Calculated properties

We ran LDA on SnPbSeTe (space group R3m) (-1.2% uniaxial strain along [0001]) and found that its elastic strain energy is 0.589 meV atom⁻¹ and its tension-positive uniaxial stress is -0.558 GPa.

We ran LDA on PbZrO3 (space group P4mm) and found that its softest optical mode frequency at q = 0 (negative if unstable) is -59.30 cm-1, its mean electronic dielectric constant ε∞ is 6.218, its isotropically averaged refractive index n(λ → ∞) is 2.494 and its optical birefringence (extraordinary minus ordinary) is -0.075. When PbZrO3 (Pbam) is measured, the electronic permittivity is 4.8 and the refractive index is 2.16 (at 589 nm, least principal value).

When anatase-type zirconia is calculated with PBEsol, the energy relative to the P42/nmc phase is 25.90 meV atom⁻¹.

When Ag3In4Sb (space group Pm) (+0.75% shear strain between [100] and [010]) is calculated with PBEsol, the electronic density of states near the Fermi level (within about 0.2 eV) is 0.367 states/eV per atom, the elastic strain energy is 0.055 meV atom⁻¹ and the shear stress is 0.106 GPa.

When Ag3Ni2In (space group P-6m2) (+1% biaxial strain in the (0001) plane) is calculated with PBEsol (remark: doubtful), the elastic strain energy is 1.794 meV atom⁻¹.

We ran PBE+D3(BJ) on L12 NbRu3 (space group Pm-3m) (-2.4% biaxial strain in the (001) plane, other dimensions held) and found that its electronic density of states near the Fermi level (within about 0.2 eV) is 1.028 states/eV per atom, its mean Fermi speed is 5.182 10⁵ m/s, its elastic strain energy is 34.95 meV atom⁻¹ and its average in-plane stress (σxx + σyy)/2 (tensile > 0) is -17.34 GPa.

We ran WC on TiO2 (titanium dioxide) (space group P3_121) (+1% uniaxial strain along [0001]) and found that its elastic strain energy is 0.260 meV atom⁻¹ and its tension-positive uniaxial stress is 0.507 GPa.

We ran PBEsol on NiAg2In (space group P3m1) (at 6 GPa) and found that its cell volume per atom is 15.6 Å³ per atom.